First-principles data

Bi1 Ge1 K1 S4 (#14) by r2SCAN+rVV10 => bulk/shear modulus ratio 1.47, compressional wave velocity 3.23 km/s, shear-wave speed cs 1.93 km/s, average sound velocity 2.13 km/s, Debye temperature 215 K, κ_min 0.45 W m-1 K-1
C4H12AgCsN2O8S4 (C2/c) by r2SCAN+rVV10 => electron effective mass 0.92 m_e
As4 Ca2 Cu3 Mn1 (#115) by r²SCAN => Mn quadrupolar coupling constant CQ (absolute value) 0.544 MHz, maximum manganese nuclear quadrupole resonance (NQR) frequency 0.163 MHz
Bi1 F7 Ge1 (#4) by r2SCAN shifted to the HSE06 gap with spin–orbit coupling => n (E ∥ b, λ = 589 nm) 1.62, RI at 589 nm (vibration direction 31° from a) 1.62, n (λ = 589 nm, E at 41° to c) 1.64